| Formula | Case | Theory | Remark | Result |
|---|---|---|---|---|
| interstitial H near the interface of orthorhombic Hf0.5Zr0.5O2(100) on amorphous SiO2 | 1.4 Å into the amorphous SiO2 from interface 2, bonded to 1 O at charge +1, bonded to 1 Hf + 1 Zr at charge -1 | HSE06 | one site in one model; shallow levels aren't counted; its depth differs with its charge | lowest-energy charge state with the Fermi level at the valence-band maximum of orthorhombic Hf$_{0.5}$Zr$_{0.5}$O$_{2}$ 1 e; lowest-energy charge state with the Fermi level at the conduction-band minimum of orthorhombic Hf$_{0.5}$Zr$_{0.5}$O$_{2}$ -1 e |
| gas-phase reaction AlH(CH$_{3}$)$_{2}$ + CH$_{3}$OH → Al(CH$_{3}$O)(CH$_{3}$)$_{2}$ + H$_{2}$ | - | transition-state theory with Eckart tunneling on ωB97M-V//ωB97X-D3(BJ) | this method missed its lab check on rates; overstated, as the saddle lies below the reactants | log10 of the per-collision reaction probability at 100 °C in the high-pressure limit -0.9; log10 of the per-collision reaction probability at 200 °C in the high-pressure limit -1.7; log10 of the per-collision reaction probability at 300 °C in the high-pressure limit -2.2; log10 of the per-collision reaction probability at 400 °C in the high-pressure limit -2.6 |